Simulation summary

Q: What does DFT-r2SCAN give for a Ga atom (bonded to 4 O at 1.79 to 1.89 Å) in low-density a-InGaZnO₄ (ρ = 5.24 g/cm³) (no defects, quench #3) (remark: such values missed their lab check; a learned potential made the glass)?
A: The nuclear quadrupole coupling constant C_Q of ⁷¹Ga is 14.4 MHz and the ηQ is 0.53.